Computed values

Crystal & Space group & System & Method & E$_{vac}$ − E$_{VBM}$ [eV] \\
\hline
(001)-oriented YAgS$_{2}$ surface & C2/m & 12.2 Å thin film & HSE06 hybrid DFT & 5.94 \\
(11-20)-oriented CsHgTlCl$_{6}$ surface & P312 & 13.7 Å thin film & rev-vdW-DF2 & 7.48 \\
LaH$_{2}$Cl & - & two-dimensional crystal & WC & 6.02 \\
SrPb$_{2}$O$_{2}$Cl$_{2}$ & C2/m & two-dimensional crystal, N = 2 layers & HISS & 7.06 \\
CaPb2Te3 & Immm & (010) surface, 16.0 Å film & HSE06 hybrid DFT & 4.81 \\
(101)-oriented BaMg$_{2}$Bi$_{2}$ surface & I4/mmm & 13.2 Å thin film & HISS & 4.78 \\
(11-20)-oriented V$_{3}$PO$_{7}$ surface & R3m & 12.0 Å thin film & HSE06 hybrid DFT & 5.74 \\
(11-20)-oriented CsHSe surface & R3m & 11.2 Å thin film & sX-LDA & 4.91 \\